Computed values

TiSi₂O₆ in non-crystalline form, one H2O molecule, at one cell's bottleneck, in a ring of 4 Ti, 5 Si and 9 O atoms, centred 1.92 Å from the nearest atom of the undisturbed glass, closest contact H to O 2.21 Å, at the transition state | r2SCAN+rVV10 (remark: a learned potential made the glass; a lower path may be missing) | highest harmonic normal-mode frequency of the gas species with the glass network fixed: 3800 cm⁻¹ | 2nd highest harmonic vibrational wavenumber of the guest in the rigid glass: 3670 cm⁻¹ | 3rd highest harmonic vibrational wavenumber of the guest in the rigid glass: 1620 cm⁻¹ | ω_harm of the guest (4th highest mode, fixed host): 630 cm⁻¹ | ω_harm of the guest (5th highest mode, fixed host): 470 cm⁻¹ | ω_harm of the guest (6th highest mode, fixed host): 360 cm⁻¹
amorphous Y2Si2O7, one H2O molecule, at one cell's bottleneck, in a ring of 4 Y, 3 Si and 7 O atoms, centred 1.3 Å from the nearest atom of the undisturbed glass, closest contact H to O 1.39 Å, at the transition state | r2SCAN+rVV10 (remark: a learned potential made the glass; bonds of the glass change; for the intact gas, which may also react with the glass; one of the path's saddles is unconfirmed, so the barrier may be too low; a lower path may be missing; the top is approximate, as no saddle converged) | highest harmonic normal-mode frequency of the gas species with the glass network fixed: 3730 cm⁻¹ | 2nd highest harmonic vibrational wavenumber of the guest in the rigid glass: 2420 cm⁻¹ | 3rd highest harmonic vibrational wavenumber of the guest in the rigid glass: 1510 cm⁻¹ | ω_harm of the guest (4th highest mode, fixed host): 950 cm⁻¹ | ω_harm of the guest (5th highest mode, fixed host): 840 cm⁻¹ | ω_harm of the guest (6th highest mode, fixed host): 520 cm⁻¹